First-principles data

[DFT-r2SCAN] elemental silver (Ag) [No. 225], tungsten on a silver site at a coherent twin boundary (CTB) on (111) (remark: not checked against measurements): ΔE_seg (site adjacent to the fault plane, nearest position, negative = segregation favored) = 0.033 eV, ΔE_seg (most favorable site near the fault, negative = segregation favored) = 0.012 eV
[DD-PBE0 on HSE06 geometries] bixbyite In2O3 [Ia-3], Mn on In's site, charge +1, spin 3/2, on the In site with 6 O at a mean 2.18 Å, about S6 symmetry, nucleus: O with 4 In at 2.12 to 2.24 Å, 4.06 Å from the atom with the most spin, mean of 6 alike: ¹⁷O hyperfine coupling (Axx + Ayy + Azz)/3 = -1.03 MHz, ¹⁷O anisotropic HFCC A_aniso (A∥ = A_iso + 2A_aniso) = -0.28 MHz, ¹⁷O nuclear quadrupole coupling e²Qq/h = -1.36 MHz, spin-up minus spin-down electron count in the atom's Voronoi cell = 0.005 electrons